Calculated properties

Crystal & Theory & Work of separation [J/m²] & Shortest distance across [Å] & Interface dipole [eV] \\
\hline
Cu$_{2}$ZnGeTe$_{4}$(001) deposited on AuBr(001) & r2SCAN+rVV10 & 0.260 & 3.00 & 0.342 \\
Fm-3m MgSe(100) on Fm-3m LaN(100) & r2SCAN+rVV10 & 1.06 & 2.45 & 2.60 \\